When CrSi2 (P6222) is measured, the smallest direct gap is 0.67 eV (optical absorption). According to DFT (PBE), C40 CrSi<sub>2</sub> in P6<sub>2</sub>22, #180 has a computed minimum direct band gap of 0.551 eV.